DFT results

| Compound | Symmetry | Method | Volume per atom [Å³ per atom] |
|---|---|---|---|
| tetragonal Ir2RhSi | I4/mcm, no. 140 | PBE | 13.9 |